First-principles data

I-modified H-Si(111) (originally one H on each top Si, 0.9 I/nm² in place of H), recoil ejection of SiI from the surface, kick along the outward normal to the group SiI as a whole, which has 3 Si-Si bonds to the surface and whose Si lies 2.49 Å below the highest atom, 1.15 nm² cell at 0 K, one trajectory after a recoil of 30.81 eV by r2SCAN molecular dynamics → sphere-integrated magnetic moment on the SiI fragment after 63.31 fs 0.16 Bohr magnetons, sphere-integrated magnetic moment on the SiI fragment after 73 fs 0.16 Bohr magnetons